Calculated properties

We ran rev-vdW-DF2 on NbI5 adsorbed on Si-terminated NbSi2(10-12) precovered with 13.7 Si per nm² (1.53 nm² cell) (remark: the surface itself rearranges; the layer has a lower arrangement that the search missed) and found that its net Bader charge of the adsorbate is -0.62 e, its adsorption-induced work function change is 0.42 eV and its highest-frequency harmonic mode of the adsorbate is 206 cm^-1.
We ran r²SCAN+rVV10 on CO adsorbed on bare Re(0001) (coverage 0.95 per nm², intact) and found that its net Bader charge of the adsorbate is -0.67 e and its work function change upon adsorption is 0.27 eV.
When Al(N(CH3)2)3Cl adsorbed on Al/Cu-terminated θ-CuAl2(101) is calculated with rev-vdW-DF2 (remark: the surface itself rearranges), the net Bader charge of the adsorbate is -1.11 e, the work-function difference between the surface with and without the adsorbate, one adsorbate per 1.88 nm² is -0.36 eV and the highest-frequency harmonic mode of the adsorbate is 3025 cm^-1.
We ran rev-vdW-DF2 on adsorbed SiH₂ on the Si-terminated (110) surface of Mo₃Si at a preadsorbed Si coverage of 14.8 atoms nm⁻² (1.35 nm² of surface per periodic cell) (remark: the surface itself rearranges; an adsorbed state may be short-lived; the layer has a lower arrangement that the search missed) and found that its net Bader charge of the adsorbate is 0.14 e, its adsorption-induced work function change is -0.09 eV and its highest-frequency harmonic mode of the adsorbate is 2125 cm^-1.
When NH2 adsorbed on graphite(0001) (coverage 0.77 per nm², intact) is calculated with r²SCAN+rVV10, the net Bader charge of the adsorbate is -0.01 e, the work function change upon adsorption is 0.05 eV and the adsorbate spin magnetic moment from Hirshfeld partitioning (absolute value) is 0.95 μB.
We ran r²SCAN+rVV10 on C₂H₄ on clean Cu₂O(111) (molecular adsorbate, areal density 0.81 nm⁻²) and found that its net Bader charge of the adsorbate is -0.01 e and its ΔE_vac on adsorption is -0.36 eV.
We ran rev-vdW-DF2 on H atom adsorbed on Rh(211) at a CH₂CHCH₂ precoverage of 2.8 nm⁻² (1.07 nm² of surface per periodic cell) and found that its net Bader charge of the adsorbate is -0.15 e, its adsorption-induced work function change is 0.00 eV and its highest-frequency harmonic mode of the adsorbate is 1117 cm^-1.
When atomic N adsorbed on Mo(110) precovered with 2.3 (EtCp) per nm² (1.75 nm² cell) is calculated with rev-vdW-DF2, the net Bader charge of the adsorbate is -1.23 e, the adsorption-induced work function change is 0.13 eV and the highest-frequency harmonic mode of the adsorbate is 563 cm^-1.
We ran r²SCAN+rVV10 on CO₂ on the Si(100)-(2×1):F surface, one F on every dimer atom (molecular adsorbate, areal density 0.85 nm⁻²) (remark: at best metastable, as a reacted form is lower in r2SCAN+rVV10) and found that its net Bader charge of the adsorbate is -0.01 e and its ΔE_vac on adsorption is -0.07 eV.
When CO on Ir(211) in the presence of 9.1 nm⁻² of preadsorbed CO (1.09 nm² of surface per periodic cell) is calculated with rev-vdW-DF2, the net Bader charge of the adsorbate is -0.13 e, the adsorption-induced work function change is 0.03 eV and the highest-frequency harmonic mode of the adsorbate is 1988 cm^-1.
When CO adsorbed on Ru(0001) precovered with 11.8 F per nm² (1.02 nm² cell) is calculated with rev-vdW-DF2, the net Bader charge of the adsorbate is 0.05 e, the adsorption-induced work function change is 0.12 eV and the highest-frequency harmonic mode of the adsorbate is 2090 cm^-1.
When SiH₃N(CH₃)₂ on the Si-precovered (14.5 atoms nm⁻²), Si-terminated tetragonal WSi₂(112) surface (1.24 nm² of surface per periodic cell) is calculated with rev-vdW-DF2 (remark: the search may have missed a lower arrangement of the layer), the net Bader charge of the adsorbate is -0.04 e, the adsorption-induced work function change is -1.19 eV and the highest-frequency harmonic mode of the adsorbate is 3015 cm^-1.